Relaxed structures from a DFT study of W on C's site at the 90° Shockley partial in C (Fd-3m)

They can include metastable forms and reference structures, such as a clean host or a free molecule. Learned potentials proposed many of the starting structures, and made any amorphous part.

The defect in the dipole's cell (C575W), relaxed in r2SCAN:
576
Lattice="12.3639 -12.4029 0.0097 13.8274 12.4029 -0.0127 0 0 10.0687" pbc="T T T"
C 12.919 -10.57 0.021
C 14.332 -10.042 0.019
C 9.914 -8.508 0.018
C 14.273 -8.501 0.013
C 11.363 -7.988 0.015
C 15.694 -7.976 0.007
C 15.678 -6.458 0.003
C 6.925 -6.441 0.015
C 11.341 -6.436 0.01
C 8.4 -5.91 0.006
C 12.797 -5.928 0.008
C 12.816 -4.384 0.004
C 5.4 -3.84 0.006
C 9.9 -3.836 0.005
C 22.812 -2.417 0.004
C 9.963 -2.285 0.006
C 19.996 -2.154 0.043
C 2.355 -1.812 0.019
C 11.48 -1.79 0.003
C 2.191 -0.247 0.037
C 11.633 -0.246 0.013
C 0.702 0.264 0.022
C 4.979 0.315 0.047
C 13.121 0.256 -0.002
C 13.261 1.802 0.002
C 22.353 1.793 0.025
C 4.833 1.887 0.007
C 9.001 1.925 0.015
C 14.754 2.309 -0.001
C 19.289 2.265 0.032
C 23.803 2.339 0.013
C 10.435 2.373 0.003
C 19.279 3.847 0.018
C 10.489 3.897 0.002
C 14.824 3.857 0.001
C 11.937 4.392 0.001
C 16.309 4.366 0.004
C 20.772 4.384 0.012
C 11.956 5.923 0.001
C 16.321 5.925 0.003
C 9.079 6.425 0.005
C 13.4 6.439 0
C 17.789 6.455 0.005
C 9.071 7.933 0.014
C 13.379 7.982 0
C 17.765 8.018 0
C 10.493 8.46 -0.005
C 14.817 8.507 0.001
C 14.751 10.054 0.002
C 11.842 10.546 -0.006
C 8.779 0.444 0.171
W 20.038 -0.256 0.404
C 7.275 0.455 0.842
C 6.948 1.939 1.137
C 7.664 -3.804 1.235
C 16.468 -2.419 1.248
C 7.675 -2.228 1.204
C 17.895 -1.986 1.236
C 9.267 -1.737 1.248
C 18.05 -0.507 1.168
C 21.966 -0.456 1.224
C 13.803 -0.269 1.25
C 15.304 0.23 1.231
C 15.461 1.777 1.249
C 8.33 2.47 1.246
C 5.48 4.446 1.228
C 10.745 -10.582 1.279
C 12.171 -10.051 1.278
C 12.106 -8.505 1.274
C 16.422 -8.48 1.26
C 9.164 -7.99 1.279
C 13.541 -7.987 1.271
C 17.836 -6.457 1.25
C 9.141 -6.427 1.27
C 13.52 -6.449 1.267
C 19.281 -5.976 1.263
C 6.183 -5.92 1.274
C 10.609 -5.914 1.27
C 14.961 -5.943 1.263
C 19.28 -4.485 1.271
C 10.622 -4.358 1.267
C 14.978 -4.416 1.26
C 6.171 -4.336 1.262
C 20.714 -3.993 1.315
C 12.104 -3.86 1.265
C 16.418 -3.936 1.255
C 20.705 -2.491 1.323
C 3.126 -2.318 1.277
C 12.173 -2.315 1.264
C 22.115 -1.955 1.275
C 4.587 -1.759 1.285
C 13.662 -1.814 1.256
C 4.434 -0.2 1.345
C 9.519 -0.191 1.309
C 24.731 0.249 1.26
C 2.888 0.291 1.307
C 10.978 0.281 1.28
C 11.107 1.828 1.265
C 2.71 1.851 1.271
C 12.573 2.326 1.261
C 16.997 2.273 1.253
C 21.574 2.322 1.303
C 4.099 2.397 1.26
C 17.042 3.84 1.259
C 12.641 3.868 1.26
C 21.528 3.88 1.277
C 8.349 3.953 1.255
C 9.788 4.419 1.259
C 14.108 4.377 1.259
C 18.534 4.367 1.279
C 9.8 5.929 1.264
C 14.127 5.924 1.259
C 18.534 5.943 1.266
C 11.236 6.437 1.26
C 15.586 6.444 1.26
C 11.22 7.964 1.26
C 15.563 7.997 1.26
C 12.643 8.492 1.258
C 17.017 8.533 1.26
C 12.582 10.035 1.256
C 13.995 10.568 1.258
C 13.848 12.139 1.26
C 20.037 1.893 1.41
C 19.817 0.532 1.944
C 7.373 -0.159 2.316
C 17.447 0.142 2.436
C 6.206 2.463 2.434
C 12.924 -10.568 2.536
C 14.335 -10.037 2.536
C 9.915 -8.511 2.536
C 14.275 -8.498 2.53
C 11.365 -7.989 2.533
C 15.699 -7.976 2.524
C 15.684 -6.452 2.521
C 6.926 -6.437 2.537
C 11.342 -6.436 2.529
C 17.121 -5.952 2.514
C 8.399 -5.904 2.526
C 12.798 -5.928 2.526
C 12.818 -4.384 2.523
C 17.131 -4.443 2.517
C 8.4 -4.327 2.514
C 18.573 -3.974 2.523
C 14.28 -3.884 2.519
C 5.432 -3.809 2.526
C 9.895 -3.829 2.526
C 18.582 -2.483 2.523
C 22.823 -2.42 2.534
C 9.947 -2.274 2.529
C 14.349 -2.341 2.515
C 5.388 -2.215 2.517
C 15.812 -1.857 2.505
C 2.347 -1.814 2.531
C 11.474 -1.786 2.528
C 7.022 -1.695 2.451
C 15.962 -0.303 2.484
C 24.054 -0.285 2.516
C 2.186 -0.246 2.541
C 11.627 -0.245 2.541
C 22.542 0.202 2.488
C 0.708 0.265 2.527
C 13.125 0.258 2.523
C 17.687 1.737 2.516
C 13.265 1.802 2.517
C 22.359 1.788 2.527
C 4.808 1.937 2.526
C 8.97 1.874 2.514
C 10.421 2.35 2.521
C 14.758 2.308 2.511
C 23.807 2.335 2.527
C 10.481 3.886 2.518
C 14.825 3.857 2.515
C 6.203 3.957 2.47
C 7.634 4.444 2.506
C 11.934 4.385 2.517
C 16.31 4.367 2.517
C 20.771 4.394 2.541
C 7.638 5.94 2.517
C 11.954 5.92 2.518
C 16.323 5.93 2.517
C 9.082 6.426 2.529
C 13.399 6.437 2.517
C 17.795 6.464 2.523
C 9.075 7.929 2.542
C 13.379 7.98 2.517
C 17.776 8.036 2.517
C 10.498 8.458 2.528
C 14.815 8.505 2.517
C 14.748 10.052 2.516
C 11.847 10.545 2.517
C 19.956 -1.915 2.622
C 8.826 0.316 2.551
C 19.276 2.352 2.624
C 19.265 3.886 2.578
C 5.029 0.442 2.698
C 19.62 -0.359 3.092
C 6.521 0.45 3.376
C 18.131 -0.443 3.632
C 6.851 1.927 3.669
C 5.485 4.447 3.749
C 10.75 -10.583 3.795
C 12.175 -10.051 3.795
C 12.108 -8.503 3.792
C 16.423 -8.471 3.787
C 9.167 -7.992 3.796
C 13.544 -7.985 3.788
C 9.142 -6.429 3.787
C 13.523 -6.444 3.784
C 17.843 -6.449 3.77
C 19.285 -5.959 3.782
C 6.18 -5.919 3.793
C 10.609 -5.915 3.786
C 14.967 -5.935 3.78
C 19.289 -4.455 3.788
C 10.623 -4.36 3.783
C 14.986 -4.404 3.778
C 6.17 -4.338 3.784
C 20.72 -3.957 3.807
C 12.105 -3.86 3.781
C 16.433 -3.914 3.774
C 7.66 -3.805 3.772
C 16.486 -2.388 3.771
C 20.708 -2.439 3.835
C 3.116 -2.326 3.784
C 12.176 -2.316 3.78
C 7.668 -2.225 3.752
C 17.921 -1.937 3.761
C 22.089 -1.892 3.784
C 4.555 -1.759 3.781
C 13.664 -1.813 3.773
C 9.228 -1.738 3.808
C 13.808 -0.267 3.772
C 21.961 -0.311 3.773
C 4.286 -0.192 3.842
C 15.297 0.235 3.753
C 24.749 0.248 3.772
C 2.84 0.286 3.809
C 10.93 0.287 3.813
C 11.099 1.828 3.784
C 15.452 1.783 3.768
C 2.707 1.856 3.788
C 12.572 2.324 3.776
C 16.974 2.283 3.766
C 21.603 2.321 3.82
C 4.1 2.414 3.786
C 8.294 2.388 3.756
C 17.032 3.849 3.777
C 8.332 3.915 3.764
C 12.641 3.868 3.776
C 21.537 3.877 3.796
C 9.779 4.4 3.775
C 14.108 4.376 3.774
C 18.522 4.39 3.806
C 9.795 5.918 3.78
C 14.127 5.923 3.775
C 18.527 5.953 3.791
C 11.237 6.427 3.777
C 15.585 6.442 3.776
C 11.223 7.952 3.778
C 15.562 7.995 3.775
C 12.647 8.489 3.776
C 17.012 8.53 3.775
C 12.589 10.033 3.774
C 14.002 10.568 3.776
C 13.863 12.139 3.773
C 9.374 -0.195 3.855
C 20.152 1.786 3.918
C 20.52 0.201 4.093
C 6.428 -0.179 4.831
C 14.278 -8.495 5.047
C 15.701 -7.966 5.042
C 11.342 -6.436 5.046
C 15.688 -6.442 5.038
C 8.397 -5.914 5.042
C 12.799 -5.925 5.043
C 17.129 -5.938 5.03
C 12.819 -4.381 5.04
C 17.145 -4.419 5.033
C 8.402 -4.34 5.03
C 14.284 -3.878 5.035
C 18.592 -3.935 5.043
C 5.399 -3.838 5.041
C 9.899 -3.837 5.04
C 18.629 -2.404 5.05
C 22.822 -2.422 5.038
C 5.34 -2.287 5.03
C 9.962 -2.285 5.041
C 14.353 -2.334 5.032
C 11.48 -1.79 5.037
C 15.822 -1.841 5.022
C 6.796 -1.721 4.963
C 15.985 -0.293 4.992
C 24.093 -0.286 5.03
C 11.634 -0.246 5.046
C 17.52 0.192 4.951
C 22.65 0.193 5.008
C 13.122 0.257 5.03
C 17.694 1.745 5.006
C 13.261 1.803 5.034
C 4.834 1.888 5.041
C 9.002 1.924 5.049
C 14.753 2.31 5.029
C 6.209 2.444 4.965
C 10.436 2.372 5.037
C 6.199 3.948 4.997
C 10.491 3.895 5.035
C 14.822 3.857 5.033
C 7.633 4.436 5.018
C 11.938 4.39 5.035
C 16.304 4.367 5.036
C 20.761 4.373 5.049
C 7.639 5.937 5.025
C 11.957 5.922 5.035
C 16.319 5.927 5.037
C 9.08 6.43 5.037
C 13.402 6.438 5.035
C 17.785 6.463 5.042
C 9.073 7.942 5.048
C 13.382 7.98 5.035
C 17.763 8.021 5.036
C 10.5 8.459 5.031
C 14.819 8.506 5.035
C 14.753 10.053 5.037
C 11.853 10.542 5.03
C 12.926 -10.568 5.056
C 14.337 -10.038 5.054
C 9.917 -8.513 5.054
C 11.366 -7.988 5.051
C 6.922 -6.445 5.052
C 20.074 -1.935 5.14
C 2.357 -1.812 5.054
C 2.195 -0.246 5.072
C 0.711 0.265 5.058
C 4.979 0.316 5.082
C 22.383 1.775 5.06
C 19.262 2.264 5.083
C 23.818 2.337 5.051
C 19.265 3.847 5.06
C 8.779 0.444 5.205
C 20.415 -0.446 5.471
C 7.275 0.455 5.875
C 7.675 -2.229 6.238
C 21.906 -0.443 6.155
C 18.073 -0.326 6.237
C 6.949 1.939 6.171
C 10.757 -10.582 6.312
C 12.179 -10.049 6.312
C 12.11 -8.502 6.308
C 16.425 -8.476 6.294
C 9.153 -8.015 6.31
C 13.545 -7.983 6.305
C 17.841 -6.45 6.282
C 9.132 -6.439 6.303
C 13.525 -6.442 6.3
C 19.285 -5.969 6.29
C 6.18 -5.921 6.308
C 10.605 -5.921 6.304
C 14.969 -5.931 6.296
C 19.29 -4.47 6.298
C 10.619 -4.362 6.3
C 14.989 -4.398 6.293
C 6.169 -4.336 6.296
C 20.721 -3.982 6.333
C 12.103 -3.86 6.299
C 16.439 -3.904 6.288
C 7.663 -3.805 6.27
C 16.497 -2.366 6.283
C 3.126 -2.317 6.313
C 12.172 -2.314 6.298
C 17.944 -1.891 6.285
C 22.116 -1.948 6.3
C 4.587 -1.758 6.32
C 13.661 -1.812 6.29
C 9.266 -1.738 6.282
C 13.799 -0.266 6.284
C 9.519 -0.191 6.343
C 15.294 0.237 6.267
C 24.747 0.247 6.293
C 2.89 0.292 6.342
C 10.978 0.281 6.313
C 11.107 1.828 6.3
C 15.453 1.783 6.284
C 2.712 1.853 6.306
C 21.547 2.231 6.313
C 12.573 2.326 6.296
C 16.98 2.28 6.287
C 4.1 2.399 6.294
C 8.33 2.469 6.279
C 17.034 3.843 6.294
C 21.498 3.835 6.303
C 12.642 3.868 6.294
C 8.35 3.951 6.287
C 5.482 4.449 6.261
C 9.789 4.417 6.29
C 14.107 4.377 6.294
C 18.527 4.37 6.309
C 9.802 5.926 6.294
C 14.127 5.924 6.294
C 18.53 5.944 6.3
C 11.238 6.435 6.294
C 15.586 6.443 6.295
C 11.222 7.963 6.295
C 15.563 7.997 6.295
C 12.646 8.491 6.293
C 17.017 8.535 6.296
C 12.586 10.032 6.291
C 13.998 10.567 6.294
C 13.855 12.138 6.296
C 20.718 -2.485 6.368
C 4.435 -0.199 6.38
C 19.892 1.718 6.364
C 19.507 0.155 6.455
C 7.372 -0.159 7.35
C 17.121 -5.953 7.544
C 17.132 -4.443 7.545
C 8.398 -4.331 7.547
C 18.572 -3.981 7.544
C 18.588 -2.493 7.546
C 14.349 -2.338 7.546
C 15.811 -1.846 7.539
C 7.022 -1.695 7.485
C 15.943 -0.292 7.529
C 24.044 -0.291 7.527
C 17.403 0.178 7.497
C 22.526 0.204 7.494
C 22.358 1.779 7.543
C 8.97 1.874 7.548
C 23.807 2.332 7.55
C 6.207 2.462 7.467
C 6.203 3.955 7.502
C 7.634 4.441 7.536
C 7.639 5.936 7.544
C 11.844 10.545 7.549
C 12.924 -10.568 7.571
C 14.335 -10.038 7.571
C 9.912 -8.516 7.566
C 14.276 -8.498 7.563
C 11.363 -7.99 7.564
C 15.699 -7.976 7.557
C 15.684 -6.452 7.553
C 6.921 -6.447 7.564
C 11.34 -6.438 7.561
C 8.395 -5.911 7.557
C 12.798 -5.928 7.558
C 12.818 -4.383 7.555
C 14.281 -3.881 7.55
C 5.432 -3.809 7.56
C 9.893 -3.831 7.559
C 22.816 -2.408 7.566
C 9.945 -2.275 7.563
C 5.388 -2.216 7.551
C 19.976 -1.962 7.642
C 2.347 -1.814 7.567
C 11.472 -1.786 7.562
C 2.186 -0.246 7.578
C 11.626 -0.244 7.576
C 0.708 0.264 7.564
C 8.826 0.316 7.585
C 13.121 0.258 7.559
C 17.664 1.744 7.568
C 13.263 1.803 7.554
C 4.808 1.936 7.559
C 10.421 2.35 7.555
C 14.756 2.309 7.55
C 19.249 2.291 7.591
C 19.259 3.85 7.574
C 10.482 3.886 7.552
C 14.824 3.857 7.552
C 11.934 4.385 7.552
C 16.309 4.366 7.554
C 20.761 4.373 7.561
C 11.954 5.92 7.552
C 16.323 5.929 7.554
C 9.084 6.419 7.553
C 13.399 6.437 7.553
C 17.795 6.462 7.557
C 9.079 7.917 7.562
C 13.379 7.98 7.552
C 17.775 8.035 7.552
C 10.496 8.46 7.558
C 14.815 8.505 7.552
C 14.748 10.051 7.552
C 5.028 0.442 7.733
C 19.654 -0.455 7.858
C 6.521 0.45 8.41
C 18.136 -0.485 8.63
C 20.501 0.347 8.689
C 6.851 1.927 8.703
C 10.738 -10.584 8.826
C 12.169 -10.053 8.828
C 12.105 -8.506 8.824
C 16.42 -8.475 8.82
C 9.167 -7.989 8.824
C 13.541 -7.988 8.821
C 17.838 -6.46 8.8
C 9.142 -6.428 8.818
C 13.52 -6.448 8.817
C 19.282 -5.976 8.808
C 6.181 -5.924 8.823
C 10.609 -5.915 8.818
C 14.963 -5.941 8.812
C 19.282 -4.485 8.81
C 10.623 -4.36 8.816
C 14.98 -4.411 8.808
C 6.17 -4.34 8.816
C 20.723 -3.999 8.821
C 12.105 -3.861 8.814
C 16.424 -3.929 8.803
C 7.659 -3.806 8.805
C 20.697 -2.506 8.847
C 16.477 -2.403 8.796
C 3.116 -2.327 8.819
C 12.175 -2.316 8.814
C 7.667 -2.225 8.786
C 17.911 -1.975 8.781
C 22.062 -1.898 8.816
C 4.555 -1.76 8.815
C 13.662 -1.814 8.807
C 9.227 -1.738 8.842
C 13.802 -0.268 8.81
C 21.921 -0.302 8.774
C 15.287 0.233 8.794
C 24.725 0.25 8.802
C 2.839 0.285 8.844
C 10.929 0.287 8.849
C 11.098 1.829 8.819
C 15.451 1.781 8.812
C 20.139 1.814 8.793
C 2.706 1.855 8.823
C 12.571 2.324 8.812
C 16.977 2.28 8.816
C 21.599 2.34 8.817
C 4.099 2.412 8.82
C 8.294 2.388 8.79
C 17.035 3.843 8.818
C 8.331 3.914 8.797
C 12.641 3.868 8.811
C 21.539 3.882 8.819
C 5.482 4.44 8.78
C 9.778 4.4 8.809
C 14.108 4.376 8.811
C 18.528 4.369 8.827
C 9.795 5.917 8.812
C 14.126 5.923 8.811
C 18.531 5.942 8.818
C 11.235 6.429 8.811
C 15.585 6.441 8.812
C 11.22 7.956 8.811
C 15.561 7.994 8.81
C 12.644 8.491 8.81
C 17.013 8.529 8.81
C 12.584 10.036 8.808
C 13.998 10.568 8.81
C 13.852 12.138 8.805
C 4.285 -0.193 8.877
C 9.374 -0.195 8.889
C 6.428 -0.179 9.865
C 6.796 -1.721 9.997
C 15.981 -0.311 10.023
C 17.537 0.149 9.99
C 6.208 2.443 10
C 6.197 3.946 10.032
C 17.113 -5.964 10.062
C 17.119 -4.464 10.063
C 8.404 -4.338 10.063
C 18.552 -4.009 10.066
C 14.279 -3.886 10.069
C 18.575 -2.534 10.065
C 5.34 -2.288 10.064
C 14.347 -2.342 10.064
C 15.814 -1.861 10.054
C 24.066 -0.282 10.06
C 22.592 0.203 10.059
C 17.721 1.725 10.059
C 7.632 4.434 10.053
C 7.637 5.933 10.06
